DFT results

When a neutral O vacancy in Cu15V9O32 (C2/m) is calculated with r2SCAN, the vacancy-induced change in total magnetic moment is -2 Bohr magnetons. We ran r2SCAN on a neutral selenium-site vacancy in monoclinic HfLu2CaSe6 (C2/m, No. 12) and found that its vacancy-induced change in total magnetic moment is 0.00 Bohr magnetons. We ran r2SCAN on a neutral O vacancy in CaAs2O6 (P-31m) and found that its vacancy-induced change in total magnetic moment is 0.00 Bohr magnetons. We ran r2SCAN on a neutral Cd vacancy in chalcopyrite CdGeAs2 (I-42d) and found that its vacancy-induced change in total magnetic moment is 0.00 Bohr magnetons. We ran r2SCAN+rVV10 on a neutral aluminum-site vacancy in triclinic Al13MgNaTe20 (P1, No. 1) (remark: unsure) and found that its vacancy-induced change in total magnetic moment is 0.00 Bohr magnetons. We ran r2SCAN+rVV10 on a neutral Te vacancy in Sr4InAs3Te (Pbam) and found that its vacancy-induced change in total magnetic moment is 0.00 Bohr magnetons. When a neutral tellurium-site vacancy in monoclinic Tm13Te20 (P2/m, No. 10) is calculated with r2SCAN+rVV10 (remark: 4f moments left out), the vacancy-induced change in total magnetic moment is 0.00 Bohr magnetons. When a neutral nitrogen-site vacancy in orthorhombic Co2N (Pnnm, No. 58) is calculated with r2SCAN, the vacancy-induced change in total magnetic moment is 0.00 Bohr magnetons. We ran r2SCAN on a neutral nitrogen-site vacancy in rhombohedral Hf2Lu3N5 (R-3m, No. 166) and found that its vacancy-induced change in total magnetic moment is 0.00 Bohr magnetons. We ran r2SCAN on a neutral copper-site vacancy in orthorhombic ZnCu2SiS4 and found that its vacancy-induced change in total magnetic moment is 0.00 Bohr magnetons. When a neutral oxygen-site vacancy in tetragonal VLi2NaO4 (I-42m, No. 121) is calculated with r2SCAN+U, the vacancy-induced change in total magnetic moment is 0.00 Bohr magnetons. When a neutral scandium-site vacancy in monoclinic ScSiS3 (C2/m, No. 12) is calculated with r2SCAN, the vacancy-induced change in total magnetic moment is 1 Bohr magnetons. When a neutral germanium-site vacancy in triclinic Mg15CaGe16AsN31 (P1, No. 1) is calculated with r2SCAN, the vacancy-induced change in total magnetic moment is 0.00 Bohr magnetons. We ran r2SCAN on a neutral nitrogen-site vacancy in tetragonal TaHf2N3 (I4/mmm, No. 139) and found that its vacancy-induced change in total magnetic moment is 0.00 Bohr magnetons. We ran r2SCAN+U on a neutral nickel-site vacancy in trigonal MnNi5O6 (P-3m1, No. 164) and found that its vacancy-induced change in total magnetic moment is 0.00 Bohr magnetons. We ran r2SCAN+U on a neutral oxygen-site vacancy in tetragonal V2O5 (P4/n, No. 85) and found that its vacancy-induced change in total magnetic moment is 2 Bohr magnetons. We ran r2SCAN on a neutral aluminum-site vacancy in gadolinium aluminum garnet (Al5Gd3O12) and found that its vacancy-induced change in total magnetic moment is 1 Bohr magnetons. When a neutral oxygen-site vacancy in orthorhombic VSbO5 (P212121, No. 19) is calculated with r2SCAN, the vacancy-induced change in total magnetic moment is 0.00 Bohr magnetons. When a neutral N vacancy in Li23Zr12N23 (P31m) is calculated with r2SCAN, the vacancy-induced change in total magnetic moment is 1 Bohr magnetons. When a neutral Nb vacancy in YNb3O6 (Cm) is calculated with PBEsol, the vacancy-induced change in total magnetic moment is 1 Bohr magnetons. We ran r2SCAN+rVV10 on a neutral indium-site vacancy in orthorhombic ordered In0.5Ga0.5As (Pna21, No. 33) and found that its vacancy-induced change in total magnetic moment is 0.00 Bohr magnetons. When a neutral oxygen-site vacancy in M'-type TaGdO4 is calculated with r2SCAN, the vacancy-induced change in total magnetic moment is 0.00 Bohr magnetons. We ran r2SCAN on a neutral C vacancy in Ta5Nb3C4 (Pm) and found that its vacancy-induced change in total magnetic moment is 0.00 Bohr magnetons. We ran r2SCAN on a neutral Fe vacancy in FeCo2Pd3 (P4/mmm) and found that its vacancy-induced change in total magnetic moment is -2.3 Bohr magnetons.